With PBE0-D3(BJ)//ωB97X-D3(BJ), we obtain for the gas-phase dissociative electron attachment e⁻ + SiFCl2I → SiFClI⁻ + Cl (remark: not checked against measurements) a minimum energy thermochemically required for the reaction at 0 K of 1.69 eV.
Calculations on an In atom (bonded to 6 O; 3.79 Å from the defect) at an O vacancy holding one H (charge +1; as H on metal; the missing O was bonded to 3 In and 1 Ga; nearest metals Ga at 1.9 Å, In at 2.2 Å, In at 2.4 Å, In at 2.6 Å and Ga at 3.6 Å) in amorphous InGaZnO4 with r2SCAN (remark: such values missed their lab check, which had only other elements; a learned potential made the glass) yield a ¹¹⁵In quadrupolar coupling constant C_Q of 166 MHz and an EFG asymmetry parameter η of 0.71.
Calculations on an In atom (bonded to 5 O at 2.05 to 2.26 Å) (the lower in coupling of 2 such) in amorphous 2:1:1 indium-gallium-zinc oxide (defect-free quenched configuration #3) with LAK on r2SCAN geometries (remark: such values missed their lab check, which had only other elements; a learned potential made the glass) yield a ¹¹⁵In quadrupolar coupling constant C_Q of 174 MHz.
Calculations on an H atom (neighbours Zn at 1.83 Å (which has 3 O), In at 1.95 Å (4 O), In at 2.16 Å (5 O); nearest O at 2.72 and 2.75 Å) at an O vacancy holding one H (charge +1; as H on metal; the missing O was bonded to 2 In and 2 Zn; nearest metals Zn at 1.9 Å, In at 2.1 Å, In at 2.3 Å, Zn at 2.9 Å and Zn at 3.5 Å) in amorphous indium zinc oxide with an atomic In:Zn ratio of 1:2 with r2SCAN (remark: such values missed their lab check, which had only other elements; a learned potential made the glass; the sign means little, as η is near 1) yield a nuclear quadrupole coupling constant C_Q of ²H of 0.033 MHz and an EFG asymmetry parameter η of 0.90.
With r2SCAN ΔSCF, we obtain for the metal atom (of those within 4 Å) whose 1s level changes most at interstitial H (charge +1) in amorphous In-Zn oxide (In:Zn = 5:1) (remark: not checked against measurements; a learned potential made the glass; without the cell's charged background, about 0.2 eV higher per unit of positive charge) an In 3d BE shift vs. the defect-free film's In mean (average of 5 In sites) of 0.25 eV, a minimum In 3d core-level binding-energy shift over 5 In sites (relative to the In mean in the defect-free film) of 0.17 eV and a highest In 3d core-level shift among 5 In sites, relative to the mean In 3d binding energy of the defect-free film of 0.36 eV.
Calculations on KTaO3 crystallized in a perovskite lattice ((001) film, +2% biaxial epitaxial strain, Amm2, a_pc ≤ b_pc) with PBEsol (remark: not checked against measurements; the cell is polar, so this may be a frozen ferroelectric's response; the soft mode is very sensitive to the pseudopotentials) yield an ionic polarization calculated from formal charges of 20.4 μC/cm².
Calculations on the aqueous cleavage of the Ge-H bond of GeH(GeH3)2-H (a cluster model of germanium) by water (helped by F⁻) (extra explicit H2O: 3, etchant: 1 mol/L, pathway: direct, no adduct) with PBE0-D3(BJ)/SMD//B3LYP-D4 (remark: this method missed its lab check; the change with temperature is unreliable; ωB97M-V's barriers for Ge and SiGe are far above those from measured etch rates) yield a log10 k (Eyring, per bond, k in s⁻¹, 80 °C, 1 M etchant) of -11.0.
Calculations on the surface reaction CHCH(CH)O(ads) + O(ads) → CHCH(C)O(ads) + OH(ads) on Ir(211) with rev-vdW-DF2 (remark: not checked against measurements) yield a surface reaction energy ΔE, each adsorbate in its own cell of 0.25 eV.
Calculations on solid Hf(C7H15N2O)4 (C7H15N2O has SMILES CCN(C)C([O-])=NC(C)C) (crystal of discrete molecules packed in P21/c, 4 f.u. in the primitive cell) with r2SCAN-D4//rev-vdW-DF2 (remark: the same calculation in rev-vdW-DF2 missed its lab check on differences between like compounds) yield a sublimation energy at 0 K without ZPE of 162.3 kJ/mol, an enthalpy of sublimation at 298 K, estimated as the static sublimation energy minus 2RT of 157.4 kJ/mol and a ΔE_disp (D4 part of the static sublimation energy) of 109.2 kJ/mol.
With transition-state theory on r2SCAN+rVV10, we obtain for the reaction O-H* + Hf(OtBu)4 → O-Hf(OtBu)3* + tBuOH (Hf(OtBu)4 = tetrakis(tert-butoxo)hafnium) at a full inhibitor layer of butylphosphonic acid (bound by BuPO3H2 + OH* → PC4H10O3* + H2O; 3.4 per nm²) on a-SiO2 slab with 4.1 surface OH per nm² (supercell area 1.45 nm², p_gas = 10 Pa) (remark: not checked against measurements; crowded by its periodic images; from a constrained structure, not a true saddle; one patch of a glass that a learned potential made; other bonds change too; the slab has a lower form; with estimated vibrations) a log10(A / s⁻¹) for the reaction from the adsorbed state at 250 °C of 8.7 and a base-10 logarithm of the unimolecular rate constant from the adsorbed state in s⁻¹ at 250 °C of -55.8.
Calculations on P at the Σ3 CSL twist boundary on the (110) plane of bcc Mo (1.19 solutes per nm² of boundary) with PBEsol (remark: the same calculation in r2SCAN missed its lab check) yield an impurity segregation energy at its preferred segregation site, relative to its preferred site in bulk molybdenum (negative if bound) of -0.38 eV.
Calculations on magnesium-doped HfO2 in the polar Pca2_1 phase, Mg on 3.12% of cation sites with compensating V_O on 1.56% of O sites ((111) layer under equibiaxial strain of 0%, one Hf31MgO63 special quasi-random cell, domain-wall-free switching with interchange of spacer and polar sublayers) with PBEsol (remark: the same calculation in r2SCAN+rVV10 missed its lab check; another path to the same state is lower; real films switch at far lower fields) yield an intrinsic coercive field for forward switching, from the steepest slope of the energy path of 15.0 MV/cm and an E_c (intrinsic, max. path slope, backward) of 11.8 MV/cm.
Calculations on the monoanion [Sn(C6H5O7)(H2O)]⁻ in water solution (distorted seesaw, singlet, ligand bound by 1 alcohol O and 2 carboxyl O, protonated at carboxyl O; ligand, in any protonation state: citrate) with ωB97M-V/SMD//B3LYP-D4 with no outer waters yield a Wiberg bond order from Sn to the ligand's alcohol O of 0.50, a lowest Sn–O(carboxyl) Wiberg bond index of 0.37, a max WBI(Sn–O_carboxyl) of 0.41 and a WBI for the Sn–O_water bond of 0.14.
With rev-vdW-DF2, we obtain for Ta((CH3)3CN)(N(CH3)2)(NH3) adsorbed on N-terminated ε-TaN(10-11) a nearest surface N distance from adsorbate Ta of 2.13 angstrom, a d_min(Ta_ads-Ta_surf) of 2.77 angstrom, a nearest surface Ta distance from adsorbate N of 2.06 angstrom, a largest C-C bond length inside the adsorbate of 1.54 angstrom, a maximum Ta-N bond length within the adsorbate of 2.23 angstrom and a maximum C-N bond length within the adsorbate of 1.49 angstrom.
With rev-vdW-DF2//r2SCAN+rVV10, we obtain for the etch step (*Ge)(*GeH)(*Si)Si(OH) + H2O(g) + H2O(g) → (*GeH)(*Si)Si(OH)2 + *GeH + H2O(g) (H2O breaking the Si-Ge back bond, with a second H2O as the proton's relay) on Si0.5Ge0.5(100), with OH on each dimer's Si and H on its Ge, on alternate sides of the row (at the Si that starts bonded to O at 1.66, Si at 2.36, Ge at 2.39 and Ge at 2.47 Å, whose 2.39 Å bond breaks, 1.22 nm² cell) (remark: not checked against measurements; one random arrangement of the alloy) an energy of co-adsorption of both molecules prior to reaction (exothermic negative) of -1.29 eV, a reaction energy from separated reactants to separated products of -0.20 eV, a reaction energy E_rxn (separated reactants to separated products, best of the sites sampled) of -0.28 eV, a reaction energy from separated reactants to adsorbed products of -0.85 eV and an E_des of the gaseous product of 0.64 eV.
With r2SCAN+rVV10, we obtain for the band of the free N-H stretch of weakly hydrogen-bonded NH2 bonded to Si (one mode per cell) at the reacting site after the step N-HfCl3* + NH3 → N-HfCl2(NH2)* + HCl (earlier: HfCl4 binds at N-H and loses Cl as HCl) on NH2/NH-terminated β-Si3N4(0001) (6.0 NH2 nm⁻², 6.0 NH nm⁻²) (cell area 1.5 nm²) (remark: such values missed their lab check in r2SCAN+rVV10; the product may have lower forms; rough for a hydrogen-bonded group) a Morse-corrected vibrational frequency of 3391 1/cm.
With ωB97M-V without VV10//ωB97X-D3(BJ), we obtain for gaseous HfO (name: hafnium monoxide) (remark: not checked against measurements) an average static electronic dipole polarizability of 12.0 Å^3.
With r2SCAN+rVV10//rev-vdW-DF2, we obtain for Mo(cyclo[CCHCHCHCH])Cp adsorbed on Si-terminated tetragonal MoSi2(112) (remark: the same calculation in rev-vdW-DF2 missed its lab check; some starts fell apart, so it may be short-lived) a formation energy (reference species: Mo(s), CH4(g), H2(g)) of 11.04 eV.
With LAK + Boltzmann transport with a constant mean free path, we obtain for niobium selenide (Nb2Se) (C2/m) (relaxed using the r2SCAN functional, b the shortest axis and a the longest) (remark: the same calculation in r2SCAN missed its lab check) a direction-averaged initial slope dρ_H/dB of the ordinary Hall resistivity at 295 K (negative if electron-like) of -6.47 ×10⁻¹⁰ m³/C.
With HSE06-D3(BJ)//r2SCAN+rVV10, we obtain for the reaction H* + H* → H2(g) (recombinative desorption) at the two atoms of one dimer (Si-H and Sn-H) on Si(001) surface with a 2×1 surface unit cell and H termination (2.36 nm² surface cell) (remark: not checked against measurements; the surface rearranged as it relaxed) a reaction energy ΔE_r to the isolated products of 1.48 eV, a reaction energy to the adsorbed products, before desorption of 1.38 eV and an energy required to desorb the gaseous product of 0.10 eV.
Calculations on substitutional nitrogen on the oxygen site in monoclinic Ga2O3 (threefold-coordinated O site (two tetrahedral Ga neighbors), +1 charge state, N relaxed off-site) with PBEsol yield a d(N–O) for the nearest O atom among the neighbours of N and of its original site of 1.53 angstrom, a longitudinal spring constant between nitrogen and its nearest oxygen atom among the neighbors of its relaxed and initial positions of 10.0 eV/Å², a d(N–Ga) for the 2 closest Ga neighboring N or its starting site of 1.96 angstrom, a longitudinal force constant between N and each of the 2 nearest Ga atoms neighboring it or its starting site of 8.2 eV/Å², a N–Ga distance for the 3rd nearest Ga atom among the neighbors of N and of its initial site of 2.04 angstrom and a N–Ga bond-stretching force constant (3rd closest Ga atom among the neighbours of N and of its original site) of 5.3 eV/Å².
Calculations on the reaction C5H9O2* → C5H9O* + O* at a full inhibitor layer of pivalic acid (bound by tBuCOOH → C5H9O2* + ½ H2; 3.8 per nm²) on clean (0001) facet of Ru (1.57 nm² supercell) with optB88-vdW//r2SCAN+rVV10 (remark: r2SCAN+rVV10 missed its lab check on layers' densities and losses; the products may lie far above their lowest places) yield a ΔE_rxn to the adsorbed products of 0.48 eV.
Calculations on an N atom (bonded to 2 H and N, and to Hf of the surface; donating an H bond to O) of intact adsorbed N2H4 on clean m-HfO2(-111) (0.76 nm⁻² coverage) with HSE06 ΔSCF on r2SCAN+rVV10 geometries (remark: its lab check passed, but had no case like this) yield a BE(N 1s) relative to E_vac of the surface prior to adsorption (single-line experimental calibration) of 406.62 eV.
With B2GP-PLYP-D3(BJ)//ωB97X-D3(BJ), we obtain for the gas-phase dissociative ionization e⁻ + ZrCp(NMe2) → Zr(NMe2) + Cp⁺ + 2 e⁻ (remark: not checked against measurements; a ground state's spin is unsure) a minimum energy thermochemically required for the reaction at 0 K of 12.75 eV.
Calculations on an interstitial chlorine atom in hafnon (HfSiO4) with HSE06 (remark: this charge state isn't settled) yield a nearest-neighbour Cl–O distance, charge state +4 of 1.49 angstrom, a nearest-neighbour Cl–O distance, charge state +1 of 1.81 angstrom and a nearest-neighbour Cl–Si distance, charge state -1 of 2.23 angstrom.
Calculations on dissociation of H from adsorbed BH2OC(CH3)(CHC(CH3)(O)), leaving BHOC(CH3)(CHC(CH3)(O))* with H* also adsorbed, at Co(0001) with harmonic transition-state theory on r2SCAN+rVV10//rev-vdW-DF2 (remark: the same calculation in rev-vdW-DF2 missed its lab check on barriers) yield a log10 of the rate constant of the forward reaction in s⁻¹ at 200 °C of 9.6, a log10 of the rate constant of the forward reaction in s⁻¹ at 300 °C of 10.3, a log10 of the rate constant of the forward reaction in s⁻¹ at 400 °C of 10.8, a common logarithm of the rate constant of the back reaction in s⁻¹ per site, at 300 °C and unit coverages of 8.5 and a reactive sticking coefficient at 300 °C (log10) of 0.0.
Calculations on the gas-phase dissociative ionization e⁻ + SiH3(iPr-amd) → SiH2(iPr-amd)⁺ + H + 2 e⁻ (iPr-amd: N,N'-diisopropylacetamidinato) with B2GP-PLYP-D3(BJ)//ωB97X-D3(BJ) (remark: not checked against measurements) yield a minimum energy thermochemically required for the reaction at 0 K of 7.82 eV.
Calculations on a free-standing 0.64 nm thick (110) film of IrAl (Pm-3m) (3 atomic layers, with 7.9 Cl atoms/nm² adsorbed in an ordered layer on the top face, 300 K, current along [1-10]) with PBEsol + non-self-consistent spin-orbit coupling on rescaled r2SCAN geometries (remark: not checked against measurements; the adsorbed atoms are so close that they probably repel and overlap) yield a conductance per unit width in the ballistic limit (Fermi energy shifted by -0.2 eV) of 3.84 G₀/nm, a conductance per unit width in the ballistic limit (Fermi energy shifted by -0.1 eV) of 3.67 G₀/nm, a conductance per unit width in the ballistic limit (Fermi energy shifted by +0.1 eV) of 3.05 G₀/nm and a conductance per unit width in the ballistic limit (Fermi energy shifted by +0.2 eV) of 2.90 G₀/nm.
With scalar-relativistic r2SCAN, we obtain for the neon–thallium neutral-atom pair in isolation (lowest-energy electronic solution found, classical scattering integral over the repulsive part of the pair potential, energy as E_CM) (remark: not checked against measurements) a σ_MT(E = 100 eV) of 3.76 Å², a σ_MT(E = 300 eV) of 2.25 Å², a σ_MT(E = 1000 eV) of 1.15 Å² and a σ_MT(E = 3000 eV) of 0.565 Å².
With HSE06, we obtain for substitutional lithium on the gallium site in gallium phosphide (GaP) (minimum-energy configuration at every charge state) (remark: not checked against measurements) a thermodynamic transition level ε(-1/-2) relative to the valence band maximum at a hydrostatic volumetric strain of -1.5% of 0.419 eV, a thermodynamic transition level ε(-1/-2) relative to the valence band maximum at a hydrostatic volumetric strain of +1.5% of 0.442 eV, an ε(-1/-2) − E_VBM at -2% (001) biaxial strain, lowest-energy orientation of 0.376 eV, an ε(-1/-2) − E_VBM at +2% (001) biaxial strain, lowest-energy orientation of 0.330 eV, a (-1/-2) charge transition level above the VBM at -1% strain under uniaxial stress along [110], most favorable defect orientation of 0.393 eV and a (-1/-2) charge transition level above the VBM at +1% strain under uniaxial stress along [110], most favorable defect orientation of 0.419 eV.
Calculations on V_O near the a-HfO2/a-InGaZn4O7 interface (at a depth of 5.4 Å in amorphous HfO2 from interface 1, 3-fold coordinated by Hf) with HSE06 (remark: one site in one model; one charge is only metastable; this method missed its lab check) yield a +1/0 CTL referenced to the VBM of amorphous InGaZn4O7 of 3.52 eV, a (+1/0) charge transition level below the CBM of amorphous InGaZn4O7 of -1.05 eV, a +1/0 CTL referenced to the VBM of amorphous HfO2 of 3.38 eV and a (+1/0) charge transition level below the CBM of amorphous HfO2 of 2.17 eV.
With r2SCAN+rVV10, we obtain for initially bare diamond(100), with symmetric dimers (2×1), after adsorbing 15.8 F per nm² (1.01 nm² cell) (remark: r2SCAN+rVV10's magnetism here may be an artefact) a Q_Bader (mean) of added F bound to 1 C of -0.65 e and a r(F-C), average bond length for added F atoms bonded to 1 C of 1.347 angstrom.